First-principles data

- GaAlB₃N₅ (R3m, No. 160): GGA-PBEsol computed band-gap energy 2.27 eV
- In₂GaAlS₆ (P6̄m2, No. 187): PBEsol+D3(BJ) computed band-gap energy 0.34 eV
- Cd₂SeTe (P3m1, No. 156): HSE06@PBE computed band-gap energy 0.81 eV
- In₃Al₅Sb₈ (P3m1, No. 156): GGA-PBEsol computed band-gap energy 0.29 eV
- Sb₂Te₃ (antimony telluride), 2D sheet: HSE06@PBE computed band-gap energy 1.03 eV
- Ge5SiN8 (Pm), +1.2% shear strain between [010] and [001]: HSE06@PBE computed band-gap energy 3.73 eV
- Si2GeSn (P3m1), +1.2% biaxial strain in the (10-10) plane: SCAN computed band-gap energy 0.00 eV
- AgInClBr (Amm2), -0.5% uniaxial strain along [100]: HSE06@PBE computed band-gap energy 1.76 eV
- TlAlH₄ (I4/mcm, No. 140), (001) biaxial strain, ε = +3%: HSE06 hybrid DFT computed band-gap energy 0.86 eV
- Sc2O3 (R-3), at 4 GPa: LAK computed band-gap energy 4.86 eV [measured: Sc2O3 (Ia-3) at ambient pressure: band gap 5.7 eV]
- HfGeZr2O8 (P1), +0.75% uniaxial strain along [100]: HSE06@PBE computed band-gap energy 5.75 eV
- ZrGeO₄ (zirconium germanate) (P4̄m2, No. 115), P = 6 GPa: HSE06@PBE computed band-gap energy 2.66 eV